Simulation summary

We ran PBEsol+D3(BJ) on BaLuO6I (P312) and found that its CBM effective mass is 0.60 m_e. When triclinic Ga2Ag2Mg2SeS5 (P1) is calculated with PBEsol, the CBM effective mass is 0.17 m_e. We ran TASK on trigonal SiBiS3 (P-31m) and found that its CBM effective mass is 0.55 m_e. When hexagonal NaCsS (P-6m2) is calculated with vdW-DF3-opt1, the CBM effective mass is 0.29 m_e. We ran N12 on Al3As2Bi (Imm2) and found that its CBM effective mass is 0.07 m_e. We ran SCAN+rVV10 on monoclinic Ag3CuRb2Fr2Te4 (Cm) and found that its CBM effective mass is 0.07 m_e. When monoclinic InPS3 (C2/m) is calculated with rVV10, the CBM effective mass is 0.48 m_e. When trigonal Cu2La6SiGeSe14 (P3) is calculated with r²SCAN, the CBM effective mass is 1.05 m_e. We ran HSEsol on BaSr2S3 (Immm) (remark: doubtful) and found that its CBM effective mass is 0.40 m_e. We ran rVV10 on monoclinic HgTlFCl2 (P21/m) and found that its CBM effective mass is 0.81 m_e. We ran optPBE-vdW on trigonal SnCaTeO6 (P312) and found that its CBM effective mass is 0.42 m_e. When monoclinic Au2K2RbCsSb2 (Pm) is calculated with PBEsol, the CBM effective mass is 0.40 m_e. When HgMgS2 (P3m1) is calculated with LDA, the CBM effective mass is 0.11 m_e. We ran mBJ on orthorhombic Ti2N2O (Cmc21) and found that its CBM effective mass is 1.06 m_e. When orthorhombic YLaSe3 (Pnma) is calculated with mBEEF, the CBM effective mass is 1.81 m_e. When CaZnO2 (Cmcm) is calculated with rev-vdW-DF2, the CBM effective mass is 0.35 m_e. We ran HSE12s on monoclinic Tl2LaAcSe4 (P2/m) (remark: doubtful) and found that its CBM effective mass is 0.77 m_e. When monoclinic Li2TeSeO6F2 (Cm) is calculated with r²SCAN+D4, the CBM effective mass is 0.87 m_e. We ran HSE06 on monoclinic GaAl2In3N6 (C2/m) (remark: doubtful) and found that its CBM effective mass is 0.30 m_e. When monoclinic La2Ba2O2Se2S (C2/m) is calculated with r²SCAN, the CBM effective mass is 0.70 m_e. We ran AM05 on Sc2In2YN5 (R-3m) and found that its CBM effective mass is 0.34 m_e. When rhombohedral PbTiScNaO6 (R3) is calculated with r²SCAN, the CBM effective mass is 1.02 m_e. When TlNbO4 (Pnc2) is calculated with r²SCAN+D3(BJ)-ATM, the CBM effective mass is 0.92 m_e. We ran r²SCAN+rVV10 on CdZnAl3InO8 (Cm) and found that its CBM effective mass is 0.30 m_e. When monoclinic In2Y4O9 (Cm) is calculated with LDA, the CBM effective mass is 0.35 m_e. We ran r²SCAN on CsRbSc2O4 (P-6m2) and found that its CBM effective mass is 0.49 m_e. When orthorhombic NbK3O4 (Imm2) is calculated with PBEsol, the CBM effective mass is 0.64 m_e. We ran LDA on BiGaO3 (Pmc21) and found that its CBM effective mass is 0.44 m_e. When trigonal La2K2SSe3 (P3m1) is calculated with OFR2, the CBM effective mass is 0.70 m_e. When triclinic SnCsTe2S (P1) is calculated with PBEsol, the CBM effective mass is 0.27 m_e. We ran SCAN on rhombohedral ZnFr4P2 (R-3m) and found that its CBM effective mass is 0.23 m_e. We ran MN12-L on tetragonal Mg2Li2AsP (P-4m2) (superlattice with a 1 + 1 repeat) and found that its CBM effective mass is 0.33 m_e.